Simulation summary

We ran r2SCAN+rVV10 on tetragonal F12 Pb5 Tl2 (I4/mmm) and found that its volumetric mass density is 8.12 g cm⁻³, its energy above the convex hull of competing phases is 15 meV atom⁻¹ and its E_coh is 4.05 eV per atom. We ran PBEsol on trigonal Be2 Ga3 La3 O14 W1 (P321) and found that its volumetric mass density is 6.21 g cm⁻³. We ran r2SCAN on full-Heusler Fe2VSi and found that its volumetric mass density is 7.10 g cm⁻³, its energy above the convex hull of competing phases is -21 meV atom⁻¹, its E_coh is 5.03 eV per atom and its density of states at the Fermi energy is 0.36 per eV per atom. When orthorhombic Au1 K2 P1 (Cmcm) is calculated with r2SCAN+rVV10, the volumetric mass density is 4.67 g cm⁻³, the energy above the convex hull of competing phases is -63 meV atom⁻¹ and the E_coh is 2.88 eV per atom.